First-principles data

1. HfO2 (amorphous, 6.7 surface OH per nm²), Hf atom (in Cl2HHfO; bonded to O and 2 Cl, and to 2 O of the surface) of the adsorbed product of the step O-HfCl3* + H2O → O-HfCl2(OH)* + HCl (earlier: HfCl4 binds at O-H and loses Cl as HCl), at a coverage of 0.84/nm²: HSE06 ΔSCF on r2SCAN+rVV10 geometries (remark: its lab check passed, but had no case like this; one small patch, and a learned potential made the glass; its calibration, in a metal, may not carry over; the product may have lower forms; less sure for a transition metal in a compound) Hf 4f7/2 BE (vs. E_vac of the adsorbate-free surface, one-point calibration to experiment) 21.27 eV